Crystal & Case & Theory & Remark & Reaction energy relative to isolated adsorbed species, without coadsorbate interactions [eV] \\
\hline
reaction of adsorbed Mo(CH$_{2}$CHCH$_{2}$) with adsorbed H to give adsorbed Mo and adsorbed CH$_{3}$CHCH$_{2}$ on the (111) surface of molybdenum & - & r²SCAN+rVV10//rev-vdW-DF2 & this method puts whole depositions too far uphill & 0.70 \\
the reaction Ru(tmm)(CO)3* + O* → Ru(CO)3* + CH2C(CH2)CH2O* on Ru(0001) & tmm: trimethylenemethane & rev-vdW-DF2 & this method puts whole depositions too far uphill & 0.05 \\